L12 Ni3Fe, -2% [110] uniaxial strain
functional: PBEsol+SOC
net magnetic moment μ: 1.17 μB per atom
measured: unstrained Fe0.25Ni0.75 (Pm-3m): saturation moment per atom = 1.22 μB (single crystal, 300 K, atomically ordered, volume magnetization)